Calculated properties

molybdenum-doped SnO2 (space group P42/mnm) with 4.17% of the tin substituted (1.1×10²¹ dopant atoms/cm³), periodic dopants in the neutral charge state, lattice vectors of the r2SCAN-relaxed undoped host, spin-orbit effects omitted | DFT (r2SCAN) (remark: not checked against measurements; dopant states pin the Fermi level, so the carrier count is an estimate) | mean energy of the lowest majority-spin Mo d level in the conduction band (above the valence band edge): 2.16 eV | bottom of the lowest majority-spin Mo d level in the conduction band (above the valence band edge): 2.14 eV | top of the lowest majority-spin Mo d level in the conduction band (above the valence band edge): 2.19 eV | filling of the lowest majority-spin Mo d level in the conduction band: 93 % | share on Mo of the lowest majority-spin Mo d level in the conduction band: 71 %
ZnO (P63mc) with Mo on 6.25% of the Zn sites (2.6×10²¹ cm⁻³), periodic array of neutral dopants, at the undoped r2SCAN lattice, no spin-orbit coupling | TASK on r2SCAN geometries (remark: not checked against measurements; dopant states pin the Fermi level, so the carrier count is an estimate) | mean energy of the lowest majority-spin Mo d level in the conduction band (above the valence band edge): 3.36 eV | bottom of the lowest majority-spin Mo d level in the conduction band (above the valence band edge): 3.07 eV | top of the lowest majority-spin Mo d level in the conduction band (above the valence band edge): 3.62 eV | filling of the lowest majority-spin Mo d level in the conduction band: 65 % | share on Mo of the lowest majority-spin Mo d level in the conduction band: 66 %